First-principles data

crystal; space group; case; method; remark; result
Ba2Sr2SbBiO; I4mm; 1:1 superlattice; r2SCAN meta-GGA; -; hole mass (harmonic mean over directions) 0.319 m_e
BeMgCa2Sb2H2; P3m1; 1:1 superlattice; GLLB-SC; -; hole mass (harmonic mean over directions) 0.361 m_e
Cs2LaReN4; I-4; -; GGA-PBEsol; -; hole mass (harmonic mean over directions) 1.004 m_e
AuCsSeS; Pmc2_1; 2:2 superlattice; GGA-PBEsol; -; hole mass (harmonic mean over directions) 1.198 m_e
ordered In0.5Ga0.5P; Cmmm; 3:3 superlattice; SCAN+rVV10; -; hole mass (harmonic mean over directions) 0.263 m_e
Bi2Ru3Ti2; R3m; -; BLYP; -; hole mass (harmonic mean over directions) 0.691 m_e
AuAgP2O4; Pm; 1:1 superlattice; HLE17; doubtful; hole mass (harmonic mean over directions) 0.406 m_e
SnSeS; I2_12_12_1; 1:1 superlattice; PBEsol+D3(BJ); doubtful; hole mass (harmonic mean over directions) 0.585 m_e
NbGaSr2O6; Fm-3m; -; GGA-PBEsol; -; hole mass (harmonic mean over directions) 1.180 m_e
BiSeI; P6_3mc; -; r2SCAN+D3(BJ); -; "hole mass (harmonic mean over directions) 1.134 m_e; shear modulus (Hill average) 11.47 GPa; Young's modulus (Hill average) 29.20 GPa; elastic constant C11 53.23 GPa; elastic constant C12 19.86 GPa; elastic constant C13 10.07 GPa"
ordered ZnSe0.5S0.5; P-4m2; 4:4 superlattice; DFT-LDA; -; hole mass (harmonic mean over directions) 0.302 m_e
Mg2Cd2Hg2S4TeSe; Cm; 1 + 1 superlattice; HSE06 hybrid DFT; -; hole mass (harmonic mean over directions) 0.365 m_e